compound  symmetry  system  method  remark  result  measured
YCu4Zn2  I4/mmm, #139  -  DFT (r2SCAN)  -  average DOS within approximately ±0.2 eV of the Fermi level 0.449 states/eV per atom  -
SrPdNi  Imma  -  hybrid DFT (HSE06)  without LO-TO splitting  maximum zone-center phonon frequency (no LO-TO splitting) 195 cm-1  -
Fr5CuO2Se  P4/mmm, #123  -  DFT-PBEsol  -  elastic tensor component C33 41.08 GPa; elastic tensor component C44 4.11 GPa; VRH Poisson's ratio 0.353; aggregate compressional wave velocity VP 2.173 km/s; polycrystalline transverse sound velocity 1.036 km/s; Debye temperature (elastic) 104.1 K  -
Sr6SSe3Te2  C2/m  -  DFT (r2SCAN)  -  mean separation ⟨d⟩ between strontium and its 6 closest neighbors 3.195 Å  -
NbPd  Pmma, #51  -  PET-OMat-S (machine-learned potential)  -  ΔEf -0.27 eV per atom  -
ordered Mg0.5Cd0.25Zn0.25O  I-42m, #121  biaxial ε∥ = +1.6%, (001) plane  r2SCAN+D3(BJ)  -  frequency of the lowest Γ-point optical mode (negative values denote imaginary frequencies) 128.2 cm-1; mean clamped-ion dielectric constant 3.694; static refractive index n(0) averaged over directions 1.922  -
Ti4CuHg3  I4/mmm, #139  -  hybrid DFT (HSE06)  -  calculated energy band gap 0.00 eV  -
CmCo2  Fd-3m, #227  -  DFT (r2SCAN)  not the ground state  volume 15.3 Å^3/atom  -
Ti2HfN3  Immm  -  r2SCAN+D3(BJ)-ATM  -  average DOS within approximately ±0.2 eV of the Fermi level 0.402 states/eV per atom  -
t-hafnia  -  biaxial ε∥ = +1.2%, (100) plane  DFT-PBEsol  -  mean clamped-ion dielectric constant 5.153; static refractive index n(0) averaged over directions 2.270  unstrained HfO2 (phase not stated): electronic permittivity = 4 (from refractive index squared), refractive index = 2.122 (at 589 nm)
MoAu  Pmmn  on the lattice of TaAu  hybrid DFT (HSE06)  -  average DOS within approximately ±0.2 eV of the Fermi level 0.572 states/eV per atom  -
Al6NP2As3  P3m1, #156  -  PET-OMat-S (machine-learned potential)  -  bulk elastic modulus 79 GPa  -
W2VMoC4  R3m  -  DFT (LDA)  -  average DOS within approximately ±0.2 eV of the Fermi level 0.566 states/eV per atom  -
aluminium phosphate (AlPO4)  Cmmm, #65  -  DFT (r2SCAN)  -  calculated Eg (direct) 4.034 eV  -
YHfNi4Ga2  P-6m2, #187  -  DFT (r2SCAN)  -  phonon-limited basal-plane resistivity at 300 K 18.12 μΩ·cm; c-axis electron-phonon resistivity at 300 K 55.69 μΩ·cm; EPC constant λ 0.398; electron mean free path at 300 K 5.449 nm  -
NbVW2  Cmmm, #65  -  optB88-vdW  -  average DOS within approximately ±0.2 eV of the Fermi level 0.735 states/eV per atom; mean carrier speed at the Fermi energy 5.288 10⁵ m/s  -
mercury(II) cyanamide (HgCN2)  P21/c, #14  uniaxial [001] strain of +2.4%, laterally clamped  r2SCAN+rVV10  -  mean nearest-neighbor separation 1.435 Å; d_min(N–first shell) 1.187 Å; longest N–neighbour distance in the first coordination sphere 1.282 Å  -
ordered Pt5Sn0.5Ge0.5  P-1, #2  -  DFT (r2SCAN)  -  average DOS within approximately ±0.4 eV of the Fermi level 0.763 states/eV per atom  -
MgBeGe2Sb4  I-4, #82  -  revTPSS  doubtful: it includes the strain energy of another functional's geometry  ΔEf 0.04 eV per atom  -
Zr4PdZn  Cmmm  -  SevenNet-l3i5 (machine-learned potential)  -  volume 20.5 Å^3/atom  -
CsNa2SbSeS3  Cm, #8  -  DFT (r2SCAN)  -  volume 30.9 Å^3/atom  -
NaIn2I3  Immm, #71  -  PET-MAD-S 1.6 (machine-learned potential)  -  ΔEf -0.94 eV per atom  -
MnCo3Ga4  P4/mmm  +2% uniaxial strain along [001]  PET-OMat-S (machine-learned potential)  doubtful: it relaxed to a cell whose proportions differ from the given one's by over 8%  volume 12.4 Å^3/atom  -
Ge2BiGaTe5  Cm, #8  with the lattice vectors of Ge2BiSbTe5  r2SCAN0  -  calculated energy band gap 1.42 eV  -
In3BN3P  P3m1  -2% biaxial strain in the (11-20) plane  hybrid DFT (HSE06)  -  volume 14.3 Å^3/atom  -
LiAgTaNbO6  R3, #146  -  DFT (r2SCAN)  -  highest Γ-point phonon frequency of the simulation cell 902.1 cm-1; energy of mixing ΔE_mix (reference states: LiAgTa2O6 and LiAgNb2O6, both in space group R3) 1.959 meV per atom  -
ordered Mg0.75Cd0.25Te0.25S0.75  R3m, #160  -  DFT (LDA)  -  conduction-band effective mass 0.23 m0  -
Zr3CoPtNiAl3  P-6  -  DFT-PBEsol  -  volume 16.1 Å^3/atom  -
KCuF2  I-42d, #122  -  hybrid DFT (HSE06)  -  calculated Eg (direct) 2.010 eV  -
Ga2NP  R3m, #160  biaxial ε∥ = -3%, (0001) plane  DFT-PBEsol  without LO-TO splitting  maximum zone-center phonon frequency (no LO-TO splitting) 628 cm-1  -
HfV3  Fm-3m  -  DFT (r2SCAN)  -  frequency of the lowest Γ-point optical mode (negative values denote imaginary frequencies) 101.1 cm-1  -
ordered Mg0.2Hg0.8S0.2Te0.8  Imm2, #44  -  N12  -  bulk elastic modulus 40 GPa  -